First-principles data

We ran PET-MAD-S 1.6 (machine-learned potential) on LaY2Sn [P4/mmm] and found that its formation energy per atom is -0.42 eV per atom.

We ran r2SCAN meta-GGA on Sc4SnO8 [C2/m] (on the lattice of Ga4SnO8) and found that its theoretical min. direct gap is 4.692 eV.

When Be2Mg2Se3Te [R3m] (+2% uniaxial strain along [1-100], other dimensions held) is calculated with r2SCAN meta-GGA, the εs is 8.9.

When PbCa4Te5 [I4/mmm, tetragonal] (under +5.4% shear between [100] and [001]) is calculated with HSE06 hybrid DFT, the ⟨dNN⟩ is 3.192 Å, the shortest bond length from Ca to its first coordination sphere is 3.181 Å and the longest Ca–X distance (X = first-shell neighbor) is 3.226 Å.